Calculated properties

| Compound | Symmetry | Functional | Remark | Result |
|---|---|---|---|---|
| FePtO2 | R-3m, No. 166 | r²SCAN+U | - | shear modulus 78 GPa; modulus of elasticity 208 GPa |
| Li4CoCuN2 | P6/mmm, No. 191 | hybrid DFT (HSE06) | - | calculated bandgap energy 0.60 eV |
| Mo2AlGe3 | C2, No. 5 | DFT (r2SCAN) | the magnetic order is undecided | largest site-resolved magnetic moment 0.14 μB; saturation magnetization 0.04 T; abs((N_↑ − N_↓)/(N_↑ + N_↓)) at EF 6 %; ferromagnetic stabilization energy relative to the lowest competing magnetic order 0.0 meV per magnetic atom |
| PbTi2GeW2O12 | Pc, No. 7 | hybrid DFT (HSE06) | - | calculated smallest direct gap 2.65 eV |